compound; system; functional; remark; result
W (110), bare; "reaction Ru(EtCp)2 → C14H17Ru* + H* (by C-H scission; Ru(EtCp)2 = bis(ethylcyclopentadienyl)ruthenium) at a full inhibitor layer of pyridine (bound by pyridine → C5H4N* + ½ H2; 4.7 per nm²), less one molecule per cell,, 10 Pa gas pressure, 1.48 nm² cell"; transition-state theory on r2SCAN+rVV10; "not checked against measurements; assumes that the H is carried off; the inhibitors move aside, over an unknown barrier; with estimated vibrations"; "log10(net TOF / s⁻¹) at 150 °C, without competing reactions 0.2; log10(net TOF / s⁻¹) at 250 °C, without competing reactions 0.1; log10(net TOF / s⁻¹) at 350 °C, without competing reactions -0.1"
NO* on Pt(111); in-plane cell area 1.29 nm²; RPBE//rev-vdW-DF2; -; ΔE_ads per adsorbate (mean, 12.4 nm^-2, negative = exothermic) -0.68 eV
reaction AlH3I* + Cu* → AlH2I* + CuH* on Cu(111); -; harmonic transition-state theory on optB88-vdW//rev-vdW-DF2; the same calculation in rev-vdW-DF2 missed its lab check on barriers; log10 of the site-normalized backward rate constant in s⁻¹ at unit coverages, 300 °C 11.8
the gas-phase dissociation InH(NH2)⁺ → In(NH2) + H⁺; -; ωB97M-V//ωB97X-D3(BJ); "not checked against measurements; a structure keeps a stray imaginary mode"; D(0 K) 7.95 eV
hydrolytic Si–N scission mediated by aqueous H3PO4 in a Si(NH2)3-NHSi(OH)3 cluster representing silicon nitride; 1 M etchant, 3 more waters treated explicitly, associative channel; LC-ωPBE-D3(BJ)/SMD//B3LYP-D4; "this method missed its lab check; the change with temperature is unreliable; probably overstates the barrier, as another protonated group would leave first; another path, with a much lower barrier, may be taken instead; ωB97M-V's Si-N barriers are far below those from measured etch rates"; "log10(k_Eyring/s⁻¹) per bond at 80 °C with 1 mol/L etchant -1.7; log10(k_Eyring/s⁻¹) per bond at 160 °C with 1 mol/L etchant 1.3"
α-aluminum oxide; C_Al-V_Al pair, charge +3, spin 5/2, about C1 symmetry, nucleus: O with 3 Al at 1.86 to 1.94 Å, 4.12 Å from the atom with the most spin, mean of 2 alike; HSE06; -; "¹⁷O HFC principal value A_ii (lowest in magnitude) 14.4 MHz; principal component of A(¹⁷O) with the second-largest magnitude 14.6 MHz; largest-magnitude principal value of the ¹⁷O hyperfine tensor -57.6 MHz; core-polarization contribution to the ¹⁷O isotropic hyperfine coupling constant 20.2 MHz"
alpha-quartz silicon dioxide; point defect P_O; HSE06; not checked against measurements; "ZPL energy for hole capture by the -1 charge state 4.90 eV; Franck–Condon shift for hole capture at charge -1 1.05 eV; average vibrational quantum for hole capture by a center of charge -1 90 meV; lower bound on the Huang–Rhys factor S for hole capture in charge state -1 11.6; ΔE_b (classical, nonradiative hole capture, q = -1) 3.55 eV; PL peak position for radiative hole capture by the -1 charge state 3.85 eV"
isolated neutral Ca–Hg atom pair; state: lowest found, energy reference: free atoms; scalar-relativistic PBE0; not checked against measurements; "V(r = 1.3 Å) 51.51 eV; V(r = 1.4 Å) 35.71 eV; V(r = 1.5 Å) 25.19 eV; V(r = 1.6 Å) 18.10 eV; V(r = 1.8 Å) 9.527 eV; V(r = 2 Å) 5.175 eV"